1. GaAl$_{2}$N$_{3}$ (Cm), neutral N vacancy defect (VN) (site 2 of 6), 36 atoms per supercell: PBEsol total spin moment m$_{s}$ of the cell 1 μB, maximum local spin moment 0.051 μB
2. Ge$_{2}$SiN$_{4}$ (Pm), neutral Ge vacancy defect (VGe) (site 1 of 4), 42 atoms per supercell: LDA total spin moment m$_{s}$ of the cell 4 μB, maximum local spin moment 0.999 μB
3. ordered Mg$_{0.8}$Zn$_{0.2}$O (R$\bar{3}$m), neutral Zn vacancy defect (VZn), 40 atoms per supercell: r2SCAN total spin moment m$_{s}$ of the cell 2 μB, maximum local spin moment 0.218 μB
4. Mg4S3Te (P3m1), Cl substituting for S (site 3 of 3), 16.7% Cl: r2SCAN (remark: doubtful: the moment doesn't fit the electron count, so bands are partly filled on this k-mesh) total spin moment m$_{s}$ of the cell 0.510 μB, maximum local spin moment 0.058 μB
5. β-GaSe (P6$_{3}$/mmc), Zn incorporated on the Ga sublattice (ZnGa), -0.8% biaxial strain in the (0001) plane, 1/16 doping: PBE+D3(BJ) (remark: doubtful: the moment doesn't fit the electron count, so bands are partly filled on this k-mesh) total spin moment m$_{s}$ of the cell 0.555 μB, maximum local spin moment 0.024 μB
6. Ga2Al3As3Sb2 (Cm), neutral Sb vacancy (next to 4 Al), 30-atom cell: LDA (remark: doubtful) total spin moment m$_{s}$ of the cell 0.413 μB, maximum local spin moment 0.037 μB
7. ordered Hf$_{0.25}$Zr$_{0.75}$O$_{2}$ (Amm2), N incorporated on the O sublattice (NO) (site 1 of 6), 12.5% N doping: PBE total spin moment m$_{s}$ of the cell 1 μB, maximum local spin moment 0.531 μB
8. Mg4AlNbO8 (I-4), neutral H interstitial, 28-atom cell: SCAN total spin moment m$_{s}$ of the cell 1 μB, maximum local spin moment 0.681 μB
9. WTeO$_{6}$ (R$\bar{3}$), Ta incorporated on the Te sublattice (TaTe), ε$_{biaxial}$ = +1%, strain plane (0001) in the ordered-cell basis, doping level 1/4: PBE (remark: doubtful: the moment doesn't fit the electron count, so bands are partly filled on this k-mesh) total spin moment m$_{s}$ of the cell 0.852 μB, maximum local spin moment 0.044 μB
10. ordered Ge$_{0.875}$Si$_{0.125}$ (Amm2), neutral H interstitial defect (H$_{i}$), 32 atoms per supercell: MS2 (remark: doubtful) total spin moment m$_{s}$ of the cell 0.281 μB, maximum local spin moment 0.024 μB
11. Li$_{2}$SnN$_{2}$ (P$\bar{3}$m1), neutral Sn vacancy defect (VSn), 45 atoms per supercell: PBEsol total spin moment m$_{s}$ of the cell 3.975 μB, maximum local spin moment 0.375 μB
12. Sc2GaAlO6 (R3), Si substituting for Ga, 1 in 4: r2SCAN+D3(BJ)-ATM total spin moment m$_{s}$ of the cell 0.985 μB, maximum local spin moment 0.078 μB